Computed values

Q: What does r2SCAN give for Cd2MgSTe2 (space group I-4m2)?
A: The ρ is 4.759 g/cm³, the nearest-neighbor distance averaged over all atoms is 2.687 Å, the cell parameter a is 4.470 Å, the lattice constant c is 18.73 Å and the mean Mg-site bond distance (CN = 4) is 2.777 Å.

Q: What does PBEsol give for Mg2Hg2RhNi (space group C2)?
A: The ρ is 8.855 g/cm³, the nearest-neighbor distance averaged over all atoms is 2.613 Å, the cell parameter a is 8.118 Å, the b-axis length is 6.586 Å, the lattice constant c is 5.680 Å and the β (conventional cell) is 131.0 deg.

Task: estimate the r2SCAN result for HfTiMnIr (space group P4mm).
Answer: ρ 13.01 g/cm³, nearest-neighbor distance averaged over all atoms 2.650 Å, cell parameter a 3.103 Å, lattice constant c 6.277 Å and mean Ir-site bond distance (CN = 14) 2.908 Å

Task: estimate the r2SCAN result for Pb2Si (space group Imma).
Answer: ρ 7.489 g/cm³, nearest-neighbor distance averaged over all atoms 2.593 Å, cell parameter a 3.754 Å, b-axis length 14.48 Å, lattice constant c 7.220 Å and mean Pb-site bond distance (CN = 4) 3.037 Å

Task: estimate the r2SCAN result for SrIn2O4 (strontium indium oxide) (space group P21/m).
Answer: ρ 6.133 g/cm³, nearest-neighbor distance averaged over all atoms 2.212 Å, cell parameter a 6.287 Å, b-axis length 4.289 Å, lattice constant c 7.804 Å and β (conventional cell) 101.2 deg

Q: What does r2SCAN give for Hf2SiO (space group P63/mmc)?
A: The ρ is 11.49 g/cm³, the nearest-neighbor distance averaged over all atoms is 2.423 Å, the cell parameter a is 3.029 Å, the lattice constant c is 14.60 Å and the mean O-site bond distance (CN = 6) is 2.310 Å.

Q: What does PBEsol give for CaAu4Sb (space group F-43m)?
A: The ρ is 12.96 g/cm³, the nearest-neighbor distance averaged over all atoms is 2.937 Å, the cell parameter a is 7.866 Å and the mean Ca-site bond distance (CN = 16) is 3.297 Å.

Q: What does r2SCAN give for RaSnCl3F3 (space group P1)?
A: The ρ is 4.299 g/cm³, the nearest-neighbor distance averaged over all atoms is 2.237 Å, the cell parameter a is 5.902 Å, the b-axis length is 6.002 Å, the lattice constant c is 6.108 Å and the mean nearest-neighbour distance of F is 1.991 Å.

Q: What does r2SCAN give for Mg2BeHgZn2Te3S3 (space group P1)?
A: The ρ is 4.814 g/cm³, the nearest-neighbor distance averaged over all atoms is 2.389 Å, the cell parameter a is 5.847 Å, the b-axis length is 5.886 Å, the lattice constant c is 9.107 Å and the average bond length from Te to its 4 closest atoms is 2.676 Å.

Task: estimate the r2SCAN result for TaNbPt10 (space group C2/m).
Answer: ρ 19.79 g/cm³, nearest-neighbor distance averaged over all atoms 2.738 Å, cell parameter a 7.878 Å, b-axis length 8.019 Å, lattice constant c 6.228 Å and β (conventional cell) 108.4 deg

Q: What does r2SCAN give for In2Ga4N3Sb3 (space group P3m1)?
A: The ρ is 6.055 g/cm³, the nearest-neighbor distance averaged over all atoms is 2.192 Å, the cell parameter a is 3.871 Å, the lattice constant c is 19.36 Å and the mean N-site bond distance (CN = 4) is 2.204 Å.

Q: What does r2SCAN give for Al5P2As2Sb (space group I-4m2)?
A: The ρ is 3.370 g/cm³, the nearest-neighbor distance averaged over all atoms is 2.443 Å, the cell parameter a is 4.027 Å, the lattice constant c is 28.47 Å and the mean Al-site bond distance (CN = 4) is 2.468 Å.